cubic H1 N1 Ti1 (space group F-43m) by B1WC (remark: doubtful) -> lowest ω_opt(Γ) (< 0 if imaginary) 21.77 1/cm
rhombohedral Al3 Cd2 In1 O8 (space group R-3m) by r2SCAN meta-GGA -> electron effective mass m* 0.29 mₑ
trigonal Cr1 Se4 Te2 W2 (space group P3m1), [0001] axis strained by -3.6%, remaining dimensions unchanged by HSE06 hybrid DFT (remark: not the ground state; doubtful) -> calculated band-gap energy 1.2 eV
TiNb2Mo3 (space group Amm2) by HSE12s -> calculated band-gap energy 0.0 eV
tetragonal Hf1 O4 Sn1 (space group I41/amd) by DFT (PBEsol) -> formation enthalpy -2.5 eV atom⁻¹
tetragonal Au3 Mg1 Ti2 (space group P4/mmm) by r2SCAN meta-GGA -> total magnetic moment per atom 0.3 μB/atom
monoclinic Ge1 Si3 V1 W1 (space group Cm) by r2SCAN meta-GGA -> ρ 8.060 g/cm³, mean nearest-neighbour distance 2.581 Å, lattice parameter along the a axis 8.481 Å, b lattice parameter 3.211 Å, c lattice constant 6.390 Å, interaxial angle β in the conventional cell 112.0 degrees
trigonal Al1 P1 Se1 Si1 (space group P3m1) by RS-DDH -> calculated smallest direct gap 2.610 eV